Compound	Space group	System	Theory	Remark	Result
cubic zirconium nitride	Fm-3m	zirconium-site aluminum	DFT (r2SCAN)	not checked against measurements	solution energy (against bulk Al and bulk Zr) 2.44 eV
diamond cubic silicon	-	complex of substitutional platinum and interstitial oxygen, charge -1, spin 1/2, about Cs symmetry, nucleus: Pt with 4 Si at 2.29 to 2.34 Å, part of the defect and with the most spin	r2SCAN on HSE06 geometries	sensitive to the k-mesh	net spin on the atom (in its Voronoi cell) 0.196 electrons
α-quartz silica	-	silicon-site germanium, charge -1, spin 1/2, about C1 symmetry, nucleus: Ge with 4 O at 1.80 to 1.92 Å, part of the defect and with the most spin	hybrid DFT (HSE06)	a lower, rearranged state exists; the isotropic part lacks core polarization	isotropic ⁷³Ge hyperfine coupling a -766 MHz; axial ⁷³Ge hyperfine coupling b (A∥ = a + 2b) -12.2 MHz
O(2×2)/Ru(0001) surface with hcp-site O at 1/4 ML coverage	-	surface Ru atom (bonded to H and 9 Ru, and to C of the adsorbate; 1.2 Å below the adsorbate-free surface's top heavy atom) beside reacted AlMe3 (split into C2H6Al (on O and Ru) and CH3 (on Ru)), coverage 0.99 per nm²	r2SCAN ΔSCF on r2SCAN+rVV10 geometries	its lab check passed, but had no case like this; other products may be lower	core-level Ru 3d5/2 binding energy (from the Fermi level, calibrated to one measured line) 279.64 eV; core-level Ru 3d5/2 binding-energy shift (relative to the substrate's own line) -0.35 eV; initial-state part of the Ru 3d5/2 shift (relative to the substrate's own line) -0.32 eV; final-state (screening) part of the Ru 3d5/2 shift (relative to the substrate's own line) -0.03 eV
gas-phase reaction AlH(CH3)2 → AlH(CH2) + CH4	-	-	transition-state theory on r2SCAN-D4//PBE0-D3(BJ) with Lindemann falloff	the same calculation in ωB97M-V missed its lab check on main-group rates	log10 of the rate constant in s⁻¹ (300 °C, in 100 Pa of N2) -14.8
Cu on a Si site at the Σ5 (310)[001] symmetric tilt grain boundary of CaF2-type CoSi2	-	substituting on the most compressed Si site, one solute atom per 0.89 nm²	DFT (r2SCAN)	not checked against measurements	segregation energy from a substitutional site in bulk CoSi2 (negative if bound) -0.27 eV
tetragonal copper dialuminide	I4/mcm	free-standing [100] NW (diameter 1.35 nm), 60 atoms per repeat, as Al40Cu20	RPBE on rescaled r2SCAN geometries	not checked against measurements; partly reconstructed from the ideal cut	excess energy over the bulk crystal (0 K) 0.326 eV/atom; excess energy per nominal surface area (0 K) 1.18 J/m²
β-Si3N4(0001) with 6.0 NH2 and 6.0 NH per nm²	-	reaction N-BCl2* + NH3 → N-BCl(NH2)* + HCl (co-reactant's ligand exchange; following N-H* + BCl3 → N-BCl2* + HCl; the grafted B is bonded to one NH of the surface), 1.50 nm² cell	r2SCAN+rVV10	not checked against measurements	adsorption energy before reaction (negative if bound) -0.92 eV; reaction energy (from the separated reactants to the separated products) -0.06 eV; reaction energy (from the separated reactants to the adsorbed products, before desorption) -1.24 eV; desorption energy of the gaseous product 1.18 eV
gaseous PtF5⁻	-	anion of: platinum pentafluoride	ωB97M-V//ωB97X-D3(BJ)	-	ground-state spin multiplicity 1
P21/c-phase Hf0.5Zr0.5O2 doped with silicon (3.12% of cations) and containing uncompensated oxygen vacancies (3.12% of oxygen sites)	-	stress-free, one quasi-random Zr16Hf15SiO62 cell	r2SCAN+rVV10	not checked against measurements	shortest edge of the pseudocubic cell 5.115 Å; middle edge of the pseudocubic cell 5.202 Å; longest edge of the pseudocubic cell 5.267 Å
V_O–H complex near the a-Al2O3/a-InGaZn4O7 interface	-	1.0 Å into the amorphous InGaZn4O7 from interface 1	hybrid DFT (HSE06)	one site in one model; a lower structure may be missing; not checked against measurements	binding energy (positive if bound) relative to interstitial H 6.9 Å into the amorphous InGaZn4O7 (Fermi level at the CBM of amorphous InGaZn4O7) -0.27 eV
gas-phase reaction ZnMe(OCH2CF3) → ZnMe + OCH2CF3	-	-	a collision-limit estimate on ωB97M-V//PBE0-D3(BJ)	not checked against measurements	log10 of an upper bound on the high-pressure rate constant in s⁻¹ (200 °C) -24.6; log10 of an upper bound on the high-pressure rate constant in s⁻¹ (300 °C) -17.1; log10 of an upper bound on the high-pressure rate constant in s⁻¹ (400 °C) -11.8
Zn(C2H5)(hexafluoroacetylacetonato) on the (111) surface of rhodium	-	hfac: hexafluoroacetylacetonate	RPBE//rev-vdW-DF2	the same calculation in rev-vdW-DF2 missed its lab check	adsorption energy (negative if bound) 0.13 eV; formation energy (against Zn(s), CH4(g), H2O(g), HF(g) and H2(g)) 12.99 eV
tetragonal (P42/nmc) Hf0.5Zr0.5O2 with Si on 6.25% of the cation sites and uncompensated vacancies on 3.12% of the O sites	-	stress-free, one quasi-random Hf15Zr15Si2O62 cell	DFT-PBEsol	the same calculation in r2SCAN+rVV10 missed its lab check; the tetragonal cell is distorted, and is tetragonal only on average	mean static permittivity (at fixed strain) 36.0; lowest principal static permittivity (at fixed strain) 20.1; middle principal static permittivity (at fixed strain) 36.9; highest principal static permittivity (at fixed strain) 51.2
O_i defect in amorphous In-Ga oxide, cation ratio In:Ga = 3:1	-	at a site where it rests at charge 0 as a peroxide ion, with O bonded to Ga at 1.90 Å, In at 2.24 Å, In at 2.45 Å, and O bonded to In at 2.18 Å, In at 2.28 Å	HISS	a learned potential made the glass; not checked against measurements, and a related check on crystals missed; one site in one model	transition level below conduction band (0/-2) 0.91 eV; transition level above valence band (0/-2) 2.29 eV
Ca-doped layered hexagonal ZnO (8.33% of cation sites, layers held flat)	-	stress-free, one quasi-random Zn44Ca4O48 cell	HSE06 on r2SCAN+rVV10 geometries	not checked against measurements	energy relative to the wurtzite phase 115.6 meV per formula unit